Calculated properties

| Formula | Symmetry | System | Functional | Remark | Result |
|---|---|---|---|---|---|
| wurtzite GaN | P63mc | interstitial N, charge +1, Cs symmetry, local vibrational mode: the highest of 2, mainly a stretch of N-N | r2SCAN meta-GGA | - | isotopic shift in harmonic frequency on replacing the defect's ¹⁴N with ¹⁵N -24.7 cm^-1; ¹⁴N → ¹⁵N isotope shift of the harmonic frequency for an N atom 1.26 Å from the defect N atom -25.7 cm^-1 |
| GaCl$_3$ on bare NiSi(010), Miller indices referred to the Pnma cell with b as the short axis | - | molecularly adsorbed at 0.89 per nm² | r²SCAN+rVV10 | partly dissociated, with a bond stretched by over 18%; the thin slab distorts; the surface is metastable, as it has a lower form; at best metastable, as a reacted form is lower in r2SCAN+rVV10 | surface preparation energy (distortion to the adsorption geometry) 0.18 eV; molecular deformation energy on adsorption 2.40 eV; E$_{int}$ between the deformed adsorbate and surface -5.43 eV; nonlocal dispersion contribution to the adsorption energy -0.44 eV; ΔZPVE upon adsorption 0.02 eV; ω$_{max}$ of the adsorbate (harmonic) 428 cm^-1 |